According to DD-r2SCANH with spin-orbit coupling, Th₂SbON in I4̄m2 has a theoretical band gap of 0.84 eV.
According to DFT-HSE06, CuPS in Pnma has a theoretical band gap of 0.54 eV.